When Ni2PdSe3 [P63/mcm, No. 193] is calculated with r2SCAN linear response, the Curie-Weiss temperature by linear response is -436 K.
When TlAlSe2 [I4/mcm] is calculated with HSEsol, the theoretical least direct gap is 0.88 eV and the density is 6.38 g/cm³.
When Ba2MgSi2O7 (barium magnesium disilicate) [P-421m, No. 113] is calculated with r2SCAN meta-GGA, the formation energy is -3.22 eV per atom.
When LuPaO4 [R-3m, No. 166] is calculated with r2SCAN meta-GGA, the volume is 12.7 Å³ per atom.